With r²SCAN, we obtain for Nb10Pb7 in P-31m (-2.4% biaxial strain in the (0001) plane, other dimensions held) an average nearest-neighbor distance of 2.831 Å, a minimum first-shell distance around Pb of 2.815 Å and a distance from Pb to its farthest first-shell neighbor of 3.701 Å.
With LDA, we obtain for 1T-vanadium(IV) telluride (ferromagnetic) a net magnetization of 0.00 μB per atom.
With PET-OMAD-S (machine-learned potential), we obtain for trigonal GeHf4S7Se3 in P3m1, no. 156 (remark: doubtful: it includes the strain energy of another functional's geometry) a formation enthalpy of -1.26 eV/atom.
Calculations on Bi2SbS4 in Imma with HSE06 yield an atomic volume of 26.3 A^3/atom.
Calculations on hexagonal Sc5Ge3 (scandium germanide) in P63/mcm, no. 193 with HISS yield an atomic volume of 19.9 A^3/atom.
With PBEsol, we obtain for monoclinic HfSi4C4Sn in Cm, no. 8 an atomic volume of 13.6 A^3/atom.
Calculations on tetragonal TiNbBi intermetallic in P4/nmm, no. 129 with PET-OMat-S (machine-learned potential) yield a Hill shear modulus of 60.27 GPa, a modulus of elasticity (Hill average) of 153.9 GPa, a c11 of 183.8 GPa, a c12 of 95.84 GPa, a c13 of 66.42 GPa and a c33 of 208.1 GPa.
Calculations on monoclinic Ba2AlSnAs (barium aluminum tin arsenide) in P21/m, no. 11 with MACE-MPA-0 (machine-learned potential) yield a Hill shear modulus of 12.84 GPa, a modulus of elasticity (Hill average) of 32.73 GPa, a Poisson's ratio νH in the Hill approximation of 0.275, a polycrystalline longitudinal sound velocity of 3.030 km s⁻¹, a shear sound speed (polycrystalline) of 1.688 km s⁻¹ and an elastic Debye temperature θD of 168.7 K.